DFT results

formula & system & method & remark & charge-state -1 formation energy (E$_{F}$ at the VB maximum) [eV] & charge-state -2 formation energy (E$_{F}$ at the VB maximum) [eV] & charge-state -4 formation energy (E$_{F}$ at the VB maximum) [eV] \\
\hline
2H-YCuO$_{2}$ & copper-on-yttrium antisite, at the allowed chemical potentials that minimize its formation energy & r2SCAN with HSE06 band edges & further charges may be stable & 2.96 & 5.02 & 11.83 \\